Calculated properties

MoO2F2 adsorbed on Mo(110) already carrying 10.7 F adatoms per square nanometre, cell cross-section 1.12 nm^2; r2SCAN+rVV10//rev-vdW-DF2 (remark: the same calculation in rev-vdW-DF2 missed its lab check on clean surfaces; the layer rearranges into a higher form than its reference, and a lower one may exist; it may split as it lands; the layer has a lower arrangement that the search missed); adsorption energy relative to that on the clean surface (positive = destabilized): 0.92 eV
W(CH3)6(ads) on Si-terminated t-WSi2(112) (W precoverage = 18.5 nm⁻²), cell cross-section 1.24 nm^2; r2SCAN+rVV10//rev-vdW-DF2 (remark: the same calculation in rev-vdW-DF2 missed its lab check on clean surfaces; an adsorbed state may be short-lived; it may split as it lands; the layer is metastable; it binds differently on the clean surface); adsorption energy relative to that on the clean surface (positive = destabilized): -4.30 eV
SiH2I on the Si-terminated (110) surface of Mo3Si precovered with 7.4 Br/nm², cell cross-section 1.35 nm^2; r2SCAN+rVV10//rev-vdW-DF2 (remark: the same calculation in rev-vdW-DF2 missed its lab check on clean surfaces; the layer rearranges into a higher form than its reference, and a lower one may exist; an adsorbed state may be short-lived); adsorption energy relative to that on the clean surface (positive = destabilized): 1.51 eV
RuH2(PF3)4 on Al-terminated RuAl(100) with 14.9 preadsorbed Al atoms per nm², cell cross-section 1.61 nm^2; rev-vdW-DF2 (remark: this method missed its lab check on clean surfaces; an adsorbed state may be short-lived; the layer is metastable); adsorption energy relative to that on the clean surface (positive = destabilized): 0.01 eV
SiHCl3 adsorbed on Si-terminated PtSi(011) (axes b < a < c) precovered with 17.7 Pt per nm², 1.58 nm² cell; rev-vdW-DF2 (remark: this method missed its lab check on clean surfaces; an adsorbed state may be short-lived; it may split as it lands; it binds differently on the clean surface); adsorption energy relative to that on the clean surface (positive = destabilized): -0.27 eV
SiH3CH3 adsorbed on Ni/Si-terminated NiSi(111) precovered with 1.9 (EtCp) per nm², 1.54 nm² cell; rev-vdW-DF2 (remark: this method missed its lab check on clean surfaces; the clean surface's cell may differ in width; it binds differently on the clean surface); adsorption energy relative to that on the clean surface (positive = destabilized): 0.04 eV
NO on the cymene-covered Ru(0001) surface (0.6 cymene nm⁻²), 1.59 nm² cell, cymene: p-cymene; r2SCAN+rVV10//rev-vdW-DF2 (remark: the same calculation in rev-vdW-DF2 missed its lab check on clean surfaces; the clean surface's cell may differ in width); adsorption energy relative to that on the clean surface (positive = destabilized): -0.12 eV
SiH3SiHSiH3 adsorbed on Si-terminated C54-TiSi2(111) precovered with 3.9 (Cp) per nm², 1.82 nm² cell; optB88-vdW//rev-vdW-DF2 (remark: the same calculation in rev-vdW-DF2 missed its lab check on clean surfaces; the layer rearranges into a higher form than its reference, and a lower one may exist; the layer has a lower arrangement that the search missed; the clean surface's cell may differ in width); adsorption energy relative to that on the clean surface (positive = destabilized): 1.68 eV
atomic H adsorbed on Co/Si-terminated CoSi(100) precovered with 1.9 (EtCp) per nm², cell cross-section 1.56 nm^2; optB88-vdW//rev-vdW-DF2 (remark: the same calculation in rev-vdW-DF2 missed its lab check on clean surfaces; the clean surface's cell may differ in width); adsorption energy relative to that on the clean surface (positive = destabilized): -0.04 eV
adsorbed AlI3 on an Al3Sc(111) surface terminated by aluminum and scandium and already carrying 2.5 acetylacetonate ligands per square nanometer, 2.03 nm² cell, acac: acetylacetonate; RPBE//rev-vdW-DF2 (remark: the same calculation in rev-vdW-DF2 missed its lab check on clean surfaces; the layer rearranges into a higher form than its reference, and a lower one may exist; an adsorbed state may be short-lived; the clean surface's cell may differ in width); adsorption energy relative to that on the clean surface (positive = destabilized): 2.29 eV
CH2OH adsorbed on Ir(111) precovered with 1.9 (EtCp) per nm², 1.61 nm² cell; rev-vdW-DF2 (remark: this method missed its lab check on clean surfaces; the clean surface's cell may differ in width); adsorption energy relative to that on the clean surface (positive = destabilized): 0.19 eV
TiCl4 adsorbed on Al-terminated Al3Ti(110) precovered with 10.0 Cl per nm², 1.4 nm² cell; RPBE//rev-vdW-DF2 (remark: the same calculation in rev-vdW-DF2 missed its lab check on clean surfaces; the surface itself rearranges; an adsorbed state may be short-lived; the layer has a lower arrangement that the search missed; may include a further rebuilding of the surface; it binds differently on the clean surface); adsorption energy relative to that on the clean surface (positive = destabilized): 1.30 eV
Rh(C2H4)2(acac) adsorbed on Rh(211) precovered with 7.3 CO per nm², 1.78 nm² cell, acac: acetylacetonate; rev-vdW-DF2 (remark: this method missed its lab check on clean surfaces; it binds differently on the clean surface); adsorption energy relative to that on the clean surface (positive = destabilized): 1.16 eV
Si3H8 adsorbed on Ru/Si-terminated CsCl-type RuSi(110) precovered with 14.4 Si per nm², 0.97 nm² cell; RPBE//rev-vdW-DF2 (remark: the same calculation in rev-vdW-DF2 missed its lab check on clean surfaces; an adsorbate has partly split; it may split as it lands; the clean surface was searched harder than the layer; it binds differently on the clean surface); adsorption energy relative to that on the clean surface (positive = destabilized): 2.65 eV
N(CH3)2-precovered (3.9 nm⁻²), Si-terminated TaSi2(10-12) with adsorbed SiH3SiHSiH3, cell cross-section 1.53 nm^2; optB88-vdW//rev-vdW-DF2 (remark: the same calculation in rev-vdW-DF2 missed its lab check on clean surfaces; the layer rearranges into a higher form than its reference, and a lower one may exist; an adsorbed state may be short-lived; an adsorbate has partly split); adsorption energy relative to that on the clean surface (positive = destabilized): 0.97 eV
SiH2I adsorbed on Si-terminated tetragonal MoSi2(112) precovered with 3.6 (Cp) per nm², 1.65 nm² cell; r2SCAN+rVV10//rev-vdW-DF2 (remark: the same calculation in rev-vdW-DF2 missed its lab check on clean surfaces; the layer rearranges into a higher form than its reference, and a lower one may exist; the search may have missed a lower arrangement of the layer; the clean surface's cell may differ in width); adsorption energy relative to that on the clean surface (positive = destabilized): 1.06 eV